Calculations on As3 P1 S2 Sc6 in C2/m with r²SCAN yield a bulk modulus B of 97 GPa.
With r2SCAN+U, we obtain for Ba5 Mn4 Nd8 O21 in I4/m a bulk modulus B of 115 GPa.